Simulation summary

TM gives TiPtAl5 [P4/mmm] a density of states within about 0.4 eV of the Fermi energy of 0.478 states/eV per atom.
DFT (PBEsol) predicts that tetragonal Ba2Pb2TaNb3O12 [No. 107] has a calculated energy gap of 0.00 eV.